Computed values

formula & space group & case & observed & method & result \\
\hline
orthorhombic InAuSSe & I2$_1$2$_1$2$_1$ & - & - & GGA-PBEsol & density 6.961 g/cm³; mean distance to the nearest neighbour 2.490 Å; lattice constant a 5.848 Å; lattice constant b 5.871 Å; lattice constant c 11.75 Å; mean distance from the Au site to its 4 nearest neighbours 2.533 Å \\
hexagonal GaCuLu & P6$_3$/mmc & - & - & r²SCAN & density 9.545 g/cm³; mean distance to the nearest neighbour 2.642 Å; lattice constant a 4.272 Å; lattice constant c 6.786 Å; mean distance from the Ga site to its 3 nearest neighbours 2.466 Å \\
hexagonal NiYAs & P6$_3$/mmc & - & - & r²SCAN & density 6.795 g/cm³; mean distance to the nearest neighbour 2.556 Å; lattice constant a 4.019 Å; lattice constant c 7.775 Å; mean distance from the Ni site to its 3 nearest neighbours 2.320 Å \\
YCd2SbO6 & R3 & - & - & r²SCAN & density 6.703 g/cm³; mean distance to the nearest neighbour 2.062 Å; lattice constant a 5.599 Å; lattice constant c 14.55 Å; mean distance from the Sb site to its 6 nearest neighbours 1.997 Å \\
orthorhombic MgBaO$_2$ & Pnma & - & - & GGA-PBEsol & density 5.208 g/cm³; mean distance to the nearest neighbour 2.167 Å; lattice constant a 5.954 Å; lattice constant b 3.463 Å; lattice constant c 11.98 Å; shortest distance from Mg to another atom 1.956 Å \\
Sn2CdS2Se & P3m1 & - & - & r²SCAN & density 5.645 g/cm³; mean distance to the nearest neighbour 2.827 Å; lattice constant a 4.096 Å; lattice constant c 9.981 Å; mean distance from the Sn site to its 6 nearest neighbours 2.932 Å \\
cubic Ru$_3$Cr & Pm-3m & - & - & r²SCAN & density 11.26 g/cm³; mean distance to the nearest neighbour 2.646 Å; lattice constant a 3.742 Å; mean distance from the Ru site to its 12 nearest neighbours 2.646 Å \\
cubic ZnO$_2$ & - & +0.5% equibiaxial strain in (110) & unstrained ZnO2 (Pa-3): density = 5.5 g/cm³ (298 K) & r²SCAN & density 5.560 g/cm³; mean distance to the nearest neighbour 1.687 Å; shortest distance from O to its first shell of neighbours 1.482 Å; longest distance from O to its first shell of neighbours 1.483 Å; strain normal to the (110) plane -0.437 % \\
MnRh2Ga & Fm-3m & +0.75% uniaxial strain along [001] & - & r²SCAN & density 10.04 g/cm³; mean distance to the nearest neighbour 2.609 Å; shortest distance from Mn to its first shell of neighbours 2.609 Å; longest distance from Mn to its first shell of neighbours 2.609 Å; mean transverse strain -0.256 % \\
cubic ordered Sr$_3$Sn$_{0.5}$Si$_{0.5}$O & Fm-3m & - & - & r²SCAN & density 4.412 g/cm³; mean distance to the nearest neighbour 2.761 Å; lattice constant a 10.20 Å; mean distance from Sn to its 12 nearest neighbours 3.606 Å; mean distance from Si to its 12 nearest neighbours 3.606 Å \\
YTaN2 & P63/mmc & - & - & r²SCAN & density 10.26 g/cm³; mean distance to the nearest neighbour 2.269 Å; lattice constant a 3.172 Å; lattice constant c 11.07 Å; mean distance from the Y site to its 6 nearest neighbours 2.350 Å \\
orthorhombic B$_5$N$_4$P & Imm2 & - & - & r²SCAN & density 3.368 g/cm³; mean distance to the nearest neighbour 1.608 Å; lattice constant a 2.691 Å; lattice constant c 3.802 Å \\
SrYAgSe3 & Cmcm & - & - & GGA-PBEsol & density 5.848 g/cm³; mean distance to the nearest neighbour 2.718 Å; lattice constant a 4.127 Å; lattice constant b 13.61 Å; lattice constant c 10.54 Å; mean distance from the Y site to its 6 nearest neighbours 2.892 Å \\
cubic BaSiF$_6$ & Fm-3m & +1.5% equibiaxial strain in (001) & unstrained BaSiF6 (R-3m): density = 4.279 g/cm³ (288 K) & r²SCAN & density 2.874 g/cm³; mean distance to the nearest neighbour 1.807 Å; shortest distance from Si to its first shell of neighbours 1.694 Å; longest distance from Si to its first shell of neighbours 1.700 Å; strain normal to the (001) plane -0.293 % \\
monoclinic CaBaB$_2$O$_5$ & C2 & - & CaBaB2O5 (P21/c): density = 3.759 g/cm³ (single crystal, calculated from X-ray cell, X-ray diffraction) & r²SCAN & density 3.802 g/cm³; mean distance to the nearest neighbour 1.609 Å; lattice constant a 6.871 Å; lattice constant b 9.368 Å; lattice constant c 3.788 Å; β of the conventional cell 92.06 ° \\
monoclinic ordered Ba$_{0.5}$Ca$_{0.5}$AuAs$_{0.25}$P$_{0.75}$ & Cm & - & - & r²SCAN & density 7.700 g/cm³; mean distance to the nearest neighbour 2.758 Å; lattice constant a 18.61 Å; lattice constant b 4.379 Å; lattice constant c 7.594 Å; β of the conventional cell 114.1 ° \\